Simulation summary

C12H4F4Cl2Se2 (P-1) was studied in rVV10 (remark: doubtful: the cell isn't fully relaxed), where its hole mass (harmonic mean over directions) equals 1.076 m_e, its shear modulus (Hill average) equals 7.66 GPa, its Young's modulus (Hill average) equals 20.09 GPa and its Poisson's ratio (Hill average) equals 0.311.